ThPa3Hf2Si2N4 [I-4m2] by DFT (r2SCAN) → ε_misfit (best symmetry-preserving match on diamond(001)) 1.0 %, area of the smallest commensurate cell on diamond(001) with at most 2% strain 13 Å², in-plane strain for the best simple symmetry-conserving match to (001)-oriented diamond 1.0 %, ε_misfit (best simple match on diamond(001)) 1.0 %